Computed values

[DFT-PBE] Mg3GaAlO6 (R3m), +0.5% uniaxial strain along [0001] (remark: doubtful): direction-averaged hole mass mh (harmonic mean) = 2.926 m_e